Computed values

r²SCAN+rVV10 gives Ca₃Cu₁₁ (space group Immm) a bulk elastic modulus of 58 GPa. r²SCAN predicts that Ba₂CdAs₂ (space group Ibam) has a bulk elastic modulus of 41 GPa. PBEsol predicts that jagüéite (Cu₂Pd₃Se₄) has a bulk elastic modulus of 93 GPa. PBEsol predicts that rock-salt titanium monocarbide has a bulk elastic modulus of 268 GPa. In experiments on it, the bulk modulus is 247 GPa (initial value from lattice parameter compression, shock-based marker pressure scale, high-pressure X-ray diffraction).